Calculated properties

With HSE06 + spin-orbit coupling, we obtain for hole carriers in Sn$_{6}$SiO$_{8}$ (space group #216) a Seebeck coefficient at 300 K (doping 1e+18 per cm³) of 692 μV/K, a Seebeck coefficient at 300 K (doping 1e+19 per cm³) of 493 μV/K, a Seebeck coefficient at 300 K (doping 1e+20 per cm³) of 295 μV/K and a Seebeck coefficient at 300 K (doping 1e+21 per cm³) of 101 μV/K.

Calculations on n-type carriers in Tl$_{2}$P$_{2}$S$_{6}$ (space group #71) with HSE06 + spin-orbit coupling yield a Seebeck coefficient at 300 K (doping 1e+18 per cm³) of -601 μV/K, a Seebeck coefficient at 300 K (doping 1e+19 per cm³) of -404 μV/K, a Seebeck coefficient at 300 K (doping 1e+20 per cm³) of -216 μV/K and a Seebeck coefficient at 300 K (doping 1e+21 per cm³) of -67 μV/K.

Calculations on hole carriers in molybdenum dinitride (space group #187) with r2SCAN + spin-orbit coupling (remark: The undoped crystal's own electrons and holes change the coefficient by 10 μV/K or more up to 10¹⁸ per cm³ at 900 K, and the second set's often at heavier doping and lower temperature too. Those values hang on the gap, and on giving electrons and holes the same relaxation time. r2SCAN usually makes a gap too narrow. HSE06 gives these bands a gap of 1.17 eV) yield a Seebeck coefficient at 300 K (doping 1e+18 per cm³) of 389 μV/K, a Seebeck coefficient at 300 K (doping 1e+19 per cm³) of 203 μV/K, a Seebeck coefficient at 300 K (doping 1e+20 per cm³) of 84 μV/K and a Seebeck coefficient at 300 K (doping 1e+21 per cm³) of 36 μV/K.

With HSE06 + spin-orbit coupling, we obtain for hole carriers in Cu$_{2}$SiS$_{3}$ (space group #44) a Seebeck coefficient at 300 K (doping 1e+18 per cm³) of 586 μV/K, a Seebeck coefficient at 300 K (doping 1e+19 per cm³) of 388 μV/K, a Seebeck coefficient at 300 K (doping 1e+20 per cm³) of 190 μV/K and a Seebeck coefficient at 300 K (doping 1e+21 per cm³) of 33 μV/K.